DFT (PBEsol) gives a Sn$_\text{Tl}$ center in thallium(III) phosphate (Cmcm) (1 of 6 replaced) a theoretical widest gap near the Fermi level of 0.783 eV and a theoretical gap between filled and empty levels of 0.000 eV.
MACE-MPA-0 (machine-learned potential) gives the (101) surface of Pd5AgZn4 (P4/mmm) (11.4 Å film) a surface energy of 1.39 J/m2.
MS1 gives a neutral H$_\text{i}$ center in Sr$_2$Au$_3$Al$_4$Sb (P$\bar{4}$m2) (30-atom supercell) a density of states within about 0.4 eV of the Fermi level of 0.378 states/eV per atom.
SOGGA gives the Ta$_4$W$_5$ (10$\bar{1}$0) surface (P$\bar{3}$m1) (15.7 Å thin film) (remark: doubtful: it includes the strain energy of another functional's geometry) a surface energy of 3.80 J/m2.
r2SCAN meta-GGA gives the Si$_4$C$_3$Sn (11$\bar{2}$0) surface (R3m) (8.3 Å thin film) a surface energy of 1.33 J/m2.
GFN1-xTB (tight binding) predicts that a neutral Pt$_\text{i}$ center in TiPtS$_4$ (P$\bar{3}$m1) (24-atom supercell) (remark: doubtful: it relaxed to a cell whose proportions differ from the given one's by over 8%) has a density of states within about 0.4 eV of the Fermi level of 1.025 states/eV per atom.
HSE06 hybrid DFT predicts that a vanadium dopant on a silicon site in stannite Cu$_2$ZnSiTe$_4$ (I$\bar{4}$2m) (1 of 4 replaced) (remark: doubtful: it includes the strain energy of another functional's geometry) has a substitution energy of -0.38 eV.
r2SCAN meta-GGA gives RhCo (P3m1) a lattice constant a of 2.631 Å and a lattice constant c of 29.17 Å.
r2SCAN meta-GGA predicts that a neutral Sc$_\text{La}$ center in Mg$_6$LaSc (P4/mmm) (32-atom supercell) has a density of states within about 0.4 eV of the Fermi level of 0.514 states/eV per atom.
r2SCAN meta-GGA gives Zr3TaPt2Ge4 (Cm) a density of 10.70 g/cm³, a mean distance to the nearest neighbour of 2.592 Å, a lattice constant a of 10.35 Å, a lattice constant b of 3.914 Å, a lattice constant c of 9.724 Å and a β of the conventional cell of 116.5 °.
DFT (PBEsol) predicts that a P$_\text{Se}$ center (site 1 of 2) in MgScSe$_2$ (R3m) (1 of 14 replaced) has a substitution energy of 0.64 eV.
B1WC predicts that a neutral Sb-on-In antisite (site 3 of 6) in In2AsSb (Pm) (24-atom cell) has a theoretical gap between filled and empty levels of 0.000 eV.
r2SCAN meta-GGA predicts that a neutral Sc$_\text{Pd}$ center (4-fold site) in Sc$_2$HfPd$_3$Ge$_3$ (Amm2) (36-atom supercell) has a mean outward shift of the defect site's first shell of neighbours of 0.061 Å and a largest shift of a host atom of 0.157 Å.
MACE-MPA-0 (machine-learned potential) gives the BaMgBi$_2$ (100) surface (P4/nmm) (4.7 Å thin film) a surface energy of 0.44 J/m2.
DFT (PBEsol) gives LaIr$_2$SnSb (P4/nmm) an elastic constant C33 of 218.1 GPa, an elastic constant C44 of 46.94 GPa, a Poisson's ratio (Hill average) of 0.362, a longitudinal speed of sound in a polycrystal of 4.128 km/s, a transverse speed of sound in a polycrystal of 1.921 km/s and an elastic Debye temperature of 232.5 K.
DFT-LDA predicts that V substituting for Si (site 1 of 3) in SiGe (P63mc) (1 in 18) (remark: doubtful: the moment doesn't fit the electron count, so bands are partly filled on this k-mesh) has a net spin moment of the cell of 1.459 μB and a largest spin moment on one atom of 1.413 μB.
DFT (PBEsol) gives the β-zinc molybdate (110) surface (3.6 Å thin film) a surface energy of 0.60 J/m2.
r2SCAN meta-GGA gives the (100) surface of SrLaGaO4 (I4mm) (9.6 Å film) an ionization energy of 4.59 eV.
DFT (PBEsol) predicts that an Au$_\text{Rh}$ center (4-fold site) in La$_2$Rh$_3$PtP$_4$ (C222) (1 of 9 replaced) has a substitution energy of 0.76 eV.
DFT-LDA gives GeTiSe$_3$ (R$\bar{3}$) a net magnetic moment of 0.00 μB/atom.
SCAN+rVV10 predicts that a Ta$_\text{Ti}$ center in Ti$_2$FePt (P4/mmm) (1 of 16 replaced) (remark: doubtful: it includes the strain energy of another functional's geometry) has a substitution energy of 0.75 eV.
DFT (PBEsol) predicts that Zr3Ti2N5 (Immm) has a density of states within about 0.2 eV of the Fermi level of 0.354 states/eV per atom, a shear modulus (Hill average) of 166.8 GPa, a Young's modulus (Hill average) of 416.3 GPa, a Poisson's ratio (Hill average) of 0.248, a longitudinal speed of sound in a polycrystal of 8.599 km/s and a transverse speed of sound in a polycrystal of 4.980 km/s.
optPBE-vdW gives La$_3$Pt$_7$Ag$_2$ (C2/m) a density of states within about 0.4 eV of the Fermi level of 0.566 states/eV per atom.
DFT (PBEsol) predicts that Pb substituting for Mn in L12 MnPt3 (Pm-3m) (1 in 8) has a lattice constant a of 3.898 Å, a mean distance from the doped site to its 12 nearest neighbours of 2.828 Å and a change in volume per atom of 2.000 %.